Simulation summary

substitutional Ag at the Al site 2.7 Å below the Al-terminated γ-TiAl(110) surface, planes indexed using the cell with four atoms by r²SCAN+rVV10 on rescaled rev-vdW-DF2 geometries (remark: the same calculation in rev-vdW-DF2 missed its lab check on pure metals; the slab may have a lower magnetic state) -> substitutional formation energy E_form (Ag supplied by solid silver, Al removed to solid aluminum) 1.00 eV, segregation energy relative to the equivalent site 5.5 Å below the surface (negative if this site is favored) -0.09 eV